Formula; Space group; Case; Functional; N(E) within ~0.4 eV of EF [states/eV per atom]
Ni3PdPt4Pb4; I4mm; under biaxial strain of -3% in the (100) plane; BLYP; 0.729
Zr3NbSe8; P-6m2; -; r²SCAN+D3(BJ); 0.450